First-principles data

[r2SCAN on HSE06 geometries] alpha-Al2O3, aluminum-site copper (Cu_Al), charge +1, spin 1/2, about C1 symmetry, nucleus: Al with 6 O at 1.84 to 1.96 Å, 2.81 Å from the atom with the most spin: ²⁷Al CQ = -1.80 MHz, N↑ − N↓ in the atom's Voronoi cell = -0.002 electrons
[PBEsol on HSE06 geometries] wurtzite AlN, aluminum-site germanium (Ge_Al), charge 0, spin 1/2, about Cs symmetry, nucleus: Al with 4 N at 1.89 to 1.91 Å, 2.94 Å from the atom with the most spin, mean of 2 alike (remark: this charge is never the stable one): ²⁷Al CQ = -1.76 MHz, N↑ − N↓ in the atom's Voronoi cell = 0.021 electrons